First-principles data

* AlIr₂Y₂ (#71): r2SCAN states at the Fermi level 0.46 per eV per atom
* IrMnMoSi (#216): r²SCAN + spin-orbit coupling spin magnetisation 0.45 T
* Dy2ReC2 (Pnma): r2SCAN absorption of a small sphere in water (400 to 700 nm) 15 μm²/μm³, absorption of a small sphere in water (700 to 1350 nm) 6.6 μm²/μm³
* half-Heusler ErNiSb (F-43m): HSE06 (remark: 4f levels left out) theoretical least direct gap 1.54 eV, theoretical band gap with spin-orbit coupling 0.41 eV, theoretical least direct gap with spin-orbit coupling 1.46 eV
* Al₁₀Co₂La (#63): r2SCAN colour CIELAB (L*) 82, colour CIELAB (a*) 1, colour CIELAB (b*) 1, colour CIELAB (C*) 2
* Cl₇K₃Ni₂ (#139): r²SCAN+U formation energy -1.62 eV per atom
* Ca₃PdSr (#221): r2SCAN magnetisation 0.022 T, spin polarisation at Fermi level -36 %
* AgAu₂In₂Mg₅ (#127): r2SCAN mean Bader charge (Mg) 1.51 e, mean Bader charge (Ag) -2.29 e, mean Bader charge (Au) -2.14 e, mean Bader charge (In) -0.49 e
* Ag₃Sc₃Te₈Zr (#166): r²SCAN+rVV10 electrons per atom (filled shells, Ag 4d) 9.9, band centre from the valence band top (filled shells, Ag 4d) -4.19 eV, electrons per atom (filled shells, Sc 3d) 1.7, band centre from the valence band top (filled shells, Sc 3d) -2.63 eV, electrons per atom (filled shells, Zr 4d) 2.7, electrons per atom (filled shells, Te 5s) 1.8
* O₈RbS₂Y (#147): r2SCAN electron mass (in the ab plane) 2.0 m_e, electron mass (along c) 6.2 m_e
* Co₂Sc₂Si (#71): r2SCAN mean interband ε2 from 800 to 2500 nm 30
* Sc4C2TeSe (P-6m2): r2SCAN colour CIELAB (L*) 70, colour CIELAB (a*) -9, colour CIELAB (b*) 9, colour CIELAB (C*) 13
* LiNaSe₂Sn (#12): HSE06 theoretical least direct gap 1.82 eV, theoretical band gap with spin-orbit coupling 1.78 eV, theoretical least direct gap with spin-orbit coupling 1.78 eV
* Sr2AlSnTe5 (Cmc21): r²SCAN+rVV10 mean Bader basin volume (Sr) 20.7 Å³, mean Bader basin volume (Al) 8.5 Å³, mean Bader basin volume (Sn) 23.8 Å³, mean Bader basin volume (Te) 44.5 Å³
* GeIr₃Sr₂ (#166): r2SCAN permittivity at 633 nm (ε1) -13, permittivity at 633 nm (ε2) 24
* BaAg2Cl8 (I422): r²SCAN+rVV10 nearest neighbours (Ag–Cl) 2.32 Å, nearest neighbours (Ba–Cl) 3.13 Å
* Ga₄Hf₃Mn₂ (#12): r2SCAN states at Fermi level with spin-orbit coupling 0.45 per eV per atom
* LaV(PO4)2 (C2/m): HSE06 sizes of the largest moments within atomic spheres (V) 1.54 μB
* Ge₂Ir₃Mg₂ (#166): r2SCAN quadrupole coupling size (Ge) 45.6 MHz, highest NQR line (Ge) 7.60 MHz
* MgPtY₄ (#216): r2SCAN theoretical band gap with spin-orbit coupling 0.00 eV
* Br₆GaK₂Sb (#146): HSE06 theoretical band gap 1.36 eV
* Br₆CuHgTl₂ (#12): r²SCAN+U+rVV10 mean Bader basin volume (Tl) 32.2 Å³, mean Bader basin volume (Cu) 12.5 Å³, mean Bader basin volume (Hg) 23.8 Å³, mean Bader basin volume (Br) 33.8 Å³
* CsNb₂O₈U (#164): r²SCAN+U nearest neighbours (Nb–O) 1.74 Å, nearest neighbours (U–O) 2.14 Å, nearest neighbours (Cs–O) 3.31 Å
* B₂CuO₁₆S₄ (#2): r2SCAN mean Bader basin volume (Cu) 9.1 Å³, mean Bader basin volume (B) 1.1 Å³, mean Bader basin volume (S) 3.5 Å³, mean Bader basin volume (O) 15.0 Å³